Simulation summary

At the r2SCAN+rVV10 level, the band of the Si-O stretch of OH bonded to Si (mixed with the motion of the slab's own bonds; the higher in wavenumber of 2 such; 2 modes per cell) at the reacting site after the step Ru(chd)(CO)3 → Ru(chd)(CO)2* + CO (chd = 1,3-cyclohexadiene) on α-cristobalite SiO2(101) with 4.9 single silanols per nm² (1.6 nm² cell) (remark: such values missed their lab check in r2SCAN+rVV10; the product may have lower forms) shows a harmonic wavenumber (intensity-weighted mean) of 968 cm-1 and a harmonic wavenumber with D in place of H of 950 cm-1.